DFT results

Q: What does HSE06 give for NaSeO4 [P-1, no. 2]?
A: The calculated smallest direct gap is 5.157 eV.

Q: What does AK13 give for RbK4CuSb2 [R-3m, no. 166]?
A: The calculated smallest direct gap is 2.866 eV.

Q: What does r2SCAN give for Cd5Zn2Se2Te5 [R3m] (+0.8% uniaxial strain along [0001])?
A: The calculated smallest direct gap is 0.609 eV.

Q: What does evGW0@r2SCAN give for Na2Se5 [C2/m, no. 12] (+2.25% shear deformation between [001] and [010])?
A: The calculated smallest direct gap is 1.854 eV and the median energy of the optical transitions is 3.710 eV.

Task: estimate the HSE06 result for Pb2CdS2Se [Imm2, no. 44] (+2.25% shear deformation between [001] and [100]).
Answer: calculated smallest direct gap 1.611 eV, hole mass (harmonic mean over directions) 0.255 m_e, energy relative to the unstrained cell 1.091 meV/atom and shear stress 0.617 GPa

Q: What does HSE06+D3 give for SbSe2 [C2/m, no. 12] (+3% biaxial strain in (001), no Poisson relaxation)?
A: The calculated smallest direct gap is 1.485 eV, the energy relative to the unstrained cell is 7.880 meV/atom and the mean in-plane stress, positive in tension is 1.378 GPa.

Task: estimate the r2SCAN+D3(BJ) result for C27H22N2O [P-1, no. 2] (at 2 GPa) (remark: doubtful: the cell isn't fully relaxed).
Answer: calculated smallest direct gap 2.125 eV

Task: estimate the r2SCAN result for Zn2SnSiSb4 [I-4, no. 82].
Answer: calculated smallest direct gap 0.550 eV

Task: estimate the HSE06+D3 result for body-centered cubic sulphur hexafluoride (at 6 GPa).
Answer: calculated smallest direct gap 9.527 eV

Task: estimate the rev-vdW-DF2 result for PbC2O4 [C2/c].
Answer: calculated smallest direct gap 2.804 eV

Q: What does B1WC give for BaCrO4 [I41/a] (at 5 GPa)?
A: The calculated smallest direct gap is 4.098 eV.
In the lab, BaCrO4 (Pnma) at ambient pressure shows a band gap of 2.6 eV.

Task: estimate the LDA result for BaYLiSe3 [P21/m, no. 11].
Answer: calculated smallest direct gap 1.379 eV